Q: What does PBEsol give for CrSn2 (space group P6222, #180) ((0001) in-plane biaxial strain of +1.5%)?
A: The unit-cell parameter a is 5.314 Å, the c lattice constant is 7.369 Å, the calculated density is 8.000 g cm⁻³, the average distance from each atom to its closest neighbor is 2.883 Å, the minimum first-shell coordination distance d_min of Sn is 2.883 Å and the longest Sn–X distance (X = first-shell neighbor) is 3.171 Å.

Task: estimate the PBEsol result for Ag4Co (space group Ibam).
Answer: unit-cell parameter a 5.469 Å, b-axis length 12.45 Å, c lattice constant 4.654 Å, calculated density 10.28 g cm⁻³, average distance from each atom to its closest neighbor 2.586 Å and minimum first-shell coordination distance d_min of Ag 2.591 Å

Experimentally, Ni2SiO4 (spinel, Fd-3m) has a = 8.02 Å (high-pressure phase). Experimentally, unstrained Ni2SiO4 (spinel, Fd-3m) has a density of 5.35 g/cm³ (298 K, X-ray).
Q: What does HSE06 give for Ni2SiO4 spinel (ε_[111] = -1.5%, uniaxial)?
A: The unit-cell parameter a is 8.033 Å, the calculated density is 5.370 g cm⁻³, the average distance from each atom to its closest neighbor is 1.766 Å, the minimum first-shell coordination distance d_min of Si is 1.651 Å, the longest Si–X distance (X = first-shell neighbor) is 1.653 Å and the mean ε_trans is 0.448 %.

Task: estimate the PBEsol result for Ca2Co3Cd (space group R-3m, #166) (ferromagnetic alignment).
Answer: unit-cell parameter a 5.096 Å, c lattice constant 13.50 Å, calculated density 6.061 g cm⁻³ and average distance from each atom to its closest neighbor 2.718 Å

Task: estimate the PBEsol result for Ta2MnSe4 (space group C2/m, #12) (ferromagnetic alignment).
Answer: unit-cell parameter a 13.81 Å, b-axis length 3.462 Å, c lattice constant 6.268 Å, calculated density 9.036 g cm⁻³ and average distance from each atom to its closest neighbor 2.579 Å

Q: What does r2SCAN give for Sr4Hf3O10 (space group I4/mmm, #139) ((110) in-plane biaxial strain of +0.5%)?
A: The unit-cell parameter a is 4.102 Å, the c lattice constant is 29.24 Å, the calculated density is 7.059 g cm⁻³, the average distance from each atom to its closest neighbor is 2.198 Å, the minimum first-shell coordination distance d_min of Hf is 2.051 Å and the longest Hf–X distance (X = first-shell neighbor) is 2.086 Å.

In the lab, Nb4AlC3 (P63/mmc) shows a = 3.123, c = 24.109 Å (413 MAX phase) and a density of 7 g/cm³ (413 MAX phase).
Task: estimate the r2SCAN result for Nb4AlC3 MAX phase.
Answer: unit-cell parameter a 3.141 Å, c lattice constant 24.26 Å, calculated density 6.961 g cm⁻³ and average distance from each atom to its closest neighbor 2.282 Å

Q: What does r2SCAN give for Ti3Si4C7 (space group R3m, #160) ((0001) in-plane biaxial strain of +0.8%)?
A: The unit-cell parameter a is 3.191 Å, the c lattice constant is 55.47 Å, the calculated density is 3.464 g cm⁻³, the average distance from each atom to its closest neighbor is 1.931 Å, the minimum first-shell coordination distance d_min of C is 1.883 Å and the longest C–X distance (X = first-shell neighbor) is 2.085 Å.

Task: estimate the r2SCAN+D3(BJ) result for PdAu2F5 (space group C2/m).
Answer: unit-cell parameter a 6.591 Å, c lattice constant 4.199 Å, calculated density 8.114 g cm⁻³, average distance from each atom to its closest neighbor 2.039 Å and lattice angle β of the conventional cell 121.6 degrees

Task: estimate the r2SCAN result for Ti2Au2Al3Ga (space group Fmmm, #69).
Answer: unit-cell parameter a 7.682 Å, b-axis length 8.014 Å, c lattice constant 8.179 Å, calculated density 8.447 g cm⁻³ and average distance from each atom to its closest neighbor 2.775 Å

Q: What does HSE06 give for Al3GaO4 (space group C2, #5) ((001) in-plane biaxial strain of +1%)?
A: The unit-cell parameter a is 5.046 Å, the b-axis length is 8.373 Å, the c lattice constant is 4.993 Å, the calculated density is 3.407 g cm⁻³, the average distance from each atom to its closest neighbor is 1.895 Å and the minimum first-shell coordination distance d_min of Al is 1.855 Å.

Q: What does HSE06 give for Rh4BiP3S4 (space group R3, #146) (P1 atomic arrangement with 50% mixed pairs)?
A: The unit-cell parameter a is 8.164 Å, the c lattice constant is 10.08 Å, the calculated density is 7.269 g cm⁻³ and the average distance from each atom to its closest neighbor is 2.260 Å.

Task: estimate the r2SCAN result for In8AlGaAs10 (space group Cm, #8) (ε_[010] = +1%, uniaxial).
Answer: unit-cell parameter a 7.344 Å, b-axis length 21.50 Å, c lattice constant 7.344 Å, calculated density 5.352 g cm⁻³, average distance from each atom to its closest neighbor 2.570 Å and minimum first-shell coordination distance d_min of As 2.465 Å

Task: estimate the r2SCAN result for Sc4Pt2AuNi (space group R-3m) (at 8 GPa).
Answer: unit-cell parameter a 4.557 Å, c lattice constant 22.41 Å, calculated density 10.20 g cm⁻³, average distance from each atom to its closest neighbor 2.716 Å and average Au-site bond length (8 nearest neighbors) 2.833 Å

Task: estimate the HSE06 result for Pb2HgS2Cl2 (space group C2/m) (+1% biaxial strain in the (001) plane).
Answer: unit-cell parameter a 14.38 Å, b-axis length 4.318 Å, c lattice constant 9.125 Å, calculated density 5.487 g cm⁻³, average distance from each atom to its closest neighbor 2.630 Å and minimum first-shell coordination distance d_min of Cl 2.963 Å

Task: estimate the PBEsol result for Gd2MoO6 (space group I-42m, #121) (under 16 GPa).
Answer: unit-cell parameter a 3.930 Å, c lattice constant 15.28 Å, calculated density 7.128 g cm⁻³, average distance from each atom to its closest neighbor 1.957 Å, minimum first-shell coordination distance d_min of Mo 1.748 Å and longest Mo–X distance (X = first-shell neighbor) 1.748 Å

Task: estimate the r2SCAN result for Cu3InSn3Bi (space group Pmm2, #25).
Answer: unit-cell parameter a 4.410 Å, b-axis length 8.250 Å, c lattice constant 5.022 Å, calculated density 7.912 g cm⁻³, average distance from each atom to its closest neighbor 2.675 Å and minimum first-shell coordination distance d_min of Cu 2.510 Å

Q: What does HSE06+D3 give for C16H10ZnN4O2 (space group P-1, #2)?
A: The unit-cell parameter a is 3.855 Å, the b-axis length is 8.435 Å, the c lattice constant is 10.44 Å, the calculated density is 1.786 g cm⁻³, the average distance from each atom to its closest neighbor is 1.195 Å and the minimum first-shell coordination distance d_min of O is 1.275 Å.

Q: What does r2SCAN give for In3BN2P2 (space group P3m1, #156) (under 6 GPa)?
A: The unit-cell parameter a is 3.517 Å, the c lattice constant is 12.10 Å, the calculated density is 5.702 g cm⁻³, the average distance from each atom to its closest neighbor is 2.019 Å, the minimum first-shell coordination distance d_min of B is 1.534 Å and the longest B–X distance (X = first-shell neighbor) is 1.534 Å.

Task: estimate the PBEsol result for Cs2GeI4 (space group I4/mmm).
Answer: unit-cell parameter a 5.796 Å, c lattice constant 18.88 Å, calculated density 4.430 g cm⁻³ and average distance from each atom to its closest neighbor 3.181 Å

Task: estimate the r2SCAN result for Y4N3 (space group R-3m, #166) (under 16 GPa).
Answer: unit-cell parameter a 3.373 Å, c lattice constant 33.11 Å, calculated density 6.073 g cm⁻³, average distance from each atom to its closest neighbor 2.321 Å, minimum first-shell coordination distance d_min of N 2.291 Å and longest N–X distance (X = first-shell neighbor) 2.446 Å

Task: estimate the r2SCAN result for Cu2HgSnS2Se2 (space group P1, #1).
Answer: unit-cell parameter a 6.929 Å, b-axis length 6.970 Å, c lattice constant 8.038 Å, calculated density 6.044 g cm⁻³, average distance from each atom to its closest neighbor 2.381 Å and minimum first-shell coordination distance d_min of Sn 2.459 Å

Measurements on Bi2Te3 (tellurobismuthite, R-3m) find a density of 7.74 g/cm³.
Task: estimate the rev-vdW-DF2 result for Bi2Te3 (space group C2/m, #12).
Answer: unit-cell parameter a 15.74 Å, b-axis length 4.354 Å, c lattice constant 9.953 Å, calculated density 7.822 g cm⁻³, average distance from each atom to its closest neighbor 2.994 Å and lattice angle β of the conventional cell 94.31 degrees

Q: What does PBEsol give for Ga2Sn4BiAs (space group C2, #5)?
A: The unit-cell parameter a is 8.872 Å, the b-axis length is 12.64 Å, the c lattice constant is 6.277 Å, the calculated density is 5.987 g cm⁻³ and the average distance from each atom to its closest neighbor is 2.679 Å.

Q: What does r2SCAN give for Y6AsBi3Sb2 (space group C2) (-1.5% uniaxial strain along [100])?
A: The unit-cell parameter a is 7.489 Å, the b-axis length is 13.19 Å, the c lattice constant is 7.633 Å, the calculated density is 6.905 g cm⁻³, the average distance from each atom to its closest neighbor is 3.028 Å and the minimum first-shell coordination distance d_min of Sb is 3.086 Å.

Task: estimate the r2SCAN result for Ca3Mg (space group Cmcm).
Answer: unit-cell parameter a 4.037 Å, b-axis length 14.28 Å, c lattice constant 10.62 Å, calculated density 1.568 g cm⁻³, average distance from each atom to its closest neighbor 3.434 Å and minimum first-shell coordination distance d_min of Ca 3.427 Å

Q: What does r2SCAN give for SrNiCoSn2 (space group P4/nmm, #129) ((001) in-plane biaxial strain of -0.5%)?
A: The unit-cell parameter a is 4.505 Å, the c lattice constant is 10.13 Å, the calculated density is 7.150 g cm⁻³, the average distance from each atom to its closest neighbor is 2.717 Å, the minimum first-shell coordination distance d_min of Ni is 2.563 Å and the longest Ni–X distance (X = first-shell neighbor) is 2.563 Å.

Task: estimate the r2SCAN result for Ti2Rh4Ni2B (space group I4/mmm, #139) (ε_[110] = +2%, uniaxial).
Answer: unit-cell parameter a 5.584 Å, c lattice constant 7.327 Å, calculated density 9.242 g cm⁻³, average distance from each atom to its closest neighbor 2.135 Å, minimum first-shell coordination distance d_min of Ti 2.674 Å and longest Ti–X distance (X = first-shell neighbor) 2.793 Å

Task: estimate the r2SCAN result for SnGeSe2 (space group R-3m).
Answer: unit-cell parameter a 4.107 Å, c lattice constant 20.21 Å, calculated density 5.895 g cm⁻³ and average distance from each atom to its closest neighbor 2.876 Å

Task: estimate the PBEsol result for WV3O8 (space group P2/m, #10).
Answer: unit-cell parameter a 4.633 Å, b-axis length 2.828 Å, c lattice constant 9.244 Å, calculated density 6.370 g cm⁻³, average distance from each atom to its closest neighbor 1.908 Å and lattice angle β of the conventional cell 90.74 degrees

Q: What does PBEsol give for Fe5RhPt2 (space group I4/mmm) (-1% biaxial strain in the (001) plane)?
A: The unit-cell parameter a is 5.214 Å, the c lattice constant is 7.397 Å, the calculated density is 12.76 g cm⁻³, the average distance from each atom to its closest neighbor is 2.607 Å, the minimum first-shell coordination distance d_min of Fe is 2.607 Å and the longest Fe–X distance (X = first-shell neighbor) is 2.611 Å.

Experimentally, unstrained Ti2InN (hexagonal, P63/mmc) has a = 3.07, c = 13.97 Å and a density of 6.54 g/cm³ (X-ray density).
Q: What does r2SCAN give for Ti2InN MAX phase ((0001) in-plane biaxial strain of +1.5%)?
A: The unit-cell parameter a is 3.119 Å, the c lattice constant is 13.85 Å, the calculated density is 6.391 g cm⁻³, the average distance from each atom to its closest neighbor is 2.323 Å, the minimum first-shell coordination distance d_min of Ti is 2.104 Å and the longest Ti–X distance (X = first-shell neighbor) is 2.104 Å.